P in place of N at the 180° domain wall on (10-10) in wurtzite AlN, the zigzag inversion boundary IDB*, charge 0, one defect per 185 Å² of wall by r2SCAN+rVV10 (remark: not checked against measurements) → binding energy between defect and domain wall, Eb > 0 for attraction 0.040 eV, absolute value of the defect energy difference between the two domains 0.000 eV